Simulation summary

At the r2SCAN, of the electrons alone, at long wavelengths level, KScOF₂ in P4/mmm shows a refractive index of 1.693 and a birefringence of 0.313. At the r2SCAN, of the electrons alone, at long wavelengths level, SrTiSiO5 in C2/c shows a refractive index of 2.032 and a birefringence of 0.227. According to r2SCAN, of the electrons alone, at long wavelengths, Na₂SO₄-III has a refractive index of 1.490 and a birefringence of 0.002. Experimentally, Na2SO4 (Fddd) has a refractive index of 1.477 (at 589 nm, 293 K). Experimentally, Na2SO4 (thenardite, Fddd) has a size of the birefringence of 0.015 (single crystal, at 589 nm). According to r2SCAN, of the electrons alone, at long wavelengths, NaOH in R3m has a refractive index of 1.480 and a birefringence of 0.032. In experiments on NaOH (orthorhombic, Cmcm), the refractive index is 1.472 (at 589 nm, greatest principal value).